Calculated properties

[transition-state theory on optB88-vdW//r2SCAN+rVV10] bare (001) face of TiSi2 in the C54 structure (Strukturbericht notation), reaction Hf(NMe2)4 → C8H23HfN4* + H* (by C-H scission; Hf(NMe2)4 = tetrakis(dimethylamido)hafnium) at a full inhibitor layer of (dimethylamino)trimethylsilane (bound by SiMe3(NMe2) → SiC3H9* + C2H6N*; 1.3 per nm²), surface cell area 1.57 nm², p = 10 Pa (remark: not checked against measurements; assumes that the H is carried off; the slab has a lower form; with estimated vibrations): log10 of the net rate per site in s⁻¹, ignoring competing reactions (150 °C) = -8.3, log10 of the net rate per site in s⁻¹, ignoring competing reactions (250 °C) = -8.1, log10 of the net rate per site in s⁻¹, ignoring competing reactions (350 °C) = -7.9
[r2SCAN+rVV10] a-HfO2 with an OH site density of 6.7 sites/nm², reaction [C6H6N]* + Hf(OiPr)4 → OiPr* + [C6H6N]Hf(OiPr)3 (Hf(OiPr)4 = tetraisopropoxohafnium) at a full inhibitor layer of aniline (bound by aniline + OH* → C6H6N* + H2O; 4.2 per nm²), less one molecule per cell,, surface cell area 1.19 nm² (remark: not checked against measurements; in the adsorbed product the ligand only bridges to the surface; one patch of a glass that a learned potential made): reaction energy (from the separated reactants to the adsorbed products) = -0.88 eV
[transition-state theory on ωB97M-V//r2SCAN+rVV10] amorphous SiO2 with 4.1 OH per nm², (cyclopentadienyl)tris(dimethylamido)hafnium adsorbed on a full inhibitor layer of octylphosphonic acid (bound by OctPO3H2 + OH* → PC8H18O3* + H2O; 4.1 per nm²), less one molecule per cell,, 1.45 nm² cell (remark: not checked against measurements; one patch of a glass that a learned potential made; the reference layer relaxed to a lower form; the slab has a lower form; with estimated vibrations): Arrhenius activation energy of molecular desorption (250 °C) = 0.90 eV, log10 of the rate constant of molecular desorption in s⁻¹ (150 °C) = 8.4, log10 of the rate constant of molecular desorption in s⁻¹ (250 °C) = 10.5, log10 of the rate constant of molecular desorption in s⁻¹ (350 °C) = 11.8
[transition-state theory on optB88-vdW//r2SCAN+rVV10] TiN(111), with a full layer of O in the places of the next N, and H on one O in three, carrying the product of O-H* + MoF6 → O-MoF5* + HF, H2 adsorbed, 0.93 nm² cell (remark: not checked against measurements): Arrhenius activation energy of molecular desorption (250 °C) = 0.04 eV, log10 of the rate constant of molecular desorption in s⁻¹ (150 °C) = 12.0, log10 of the rate constant of molecular desorption in s⁻¹ (250 °C) = 12.1, log10 of the rate constant of molecular desorption in s⁻¹ (350 °C) = 12.1, log10 of the rate constant of molecular desorption in s⁻¹ (450 °C) = 12.2
[transition-state theory on optB88-vdW//r2SCAN+rVV10] amorphous WO3 with 4.1 OH/nm² (model of the native oxide on W), H2 adsorbed on a full inhibitor layer of ethanol (bound by EtOH + OH* → C2H5O* + H2O; 3.4 per nm²), surface cell area 1.46 nm², p = 10 Pa (remark: r2SCAN+rVV10 missed its lab check on layers' densities and losses; one patch of a glass that a learned potential made): log10 of the equilibrium fractional coverage by the intact molecule, ignoring reactions (250 °C) = -7.0
[transition-state theory on rev-vdW-DF2//r2SCAN+rVV10] clean Cu(111), RuO4 adsorbed on a full inhibitor layer of butyl(dimethylamino)dimethylsilane (bound by SiMe2(nBu)(NMe2) → SiC8H20N* + ½ H2; 1.3 per nm²), surface cell area 1.48 nm², p = 10 Pa (remark: not checked against measurements; with estimated vibrations): log10 of the equilibrium fractional coverage by the intact molecule, ignoring reactions (250 °C) = 0.0
[transition-state theory on HSE06-D3(BJ)//r2SCAN+rVV10] clean, unfunctionalized surface of amorphous Al2O3, reaction [C6H5N]H* + Ru(EtCp)2 → [C6H5N]Ru(EtCp)* + EtCpH (Ru(EtCp)2 = bis(ethylcyclopentadienyl)ruthenium) at a full inhibitor layer of aniline (bound by aniline → C6H6N* + H*; 2.7 per nm²), surface cell area 1.11 nm², p = 10 Pa (remark: not checked against measurements; an unconfirmed saddle; one patch of a glass that a learned potential made; with estimated vibrations): Arrhenius activation energy of the reaction from the adsorbed state (250 °C) = 4.00 eV, log10 of the rate constant of the reaction from the adsorbed state in s⁻¹ (250 °C) = -24.9, log10 of the reverse rate constant in s⁻¹ (250 °C) = 1.4, log10 of the reaction probability per collision (250 °C) = -30.3
[transition-state theory on rev-vdW-DF2//r2SCAN+rVV10] bare W(110), reaction MoCp2H2 → MoH(C5H5)2* + H* (MoCp2H2 = bis(cyclopentadienyl)dihydridomolybdenum) at a full inhibitor layer of aniline (bound by aniline → C6H6N* + ½ H2; 2.7 per nm²), less one molecule per cell,, 1.48 nm² cell, gas at 10 Pa (remark: not checked against measurements; from a constrained structure, not a true saddle; with estimated vibrations): Arrhenius activation energy of the reaction from the adsorbed state (250 °C) = 0.40 eV, log10 of the rate constant of the reaction from the adsorbed state in s⁻¹ (250 °C) = 9.2, log10 of the reaction probability per collision (250 °C) = 0.0